DFT results

Task: estimate the r2SCAN+rVV10 result for F-covered Nb(110) at a coverage of 26.1 F atoms/nm², starting from the clean surface (surface unit cell of 0.92 nm²) (remark: a rebuilt layer, which a real surface needn't reach).
Answer: no. of broken back bonds (whole cell) 11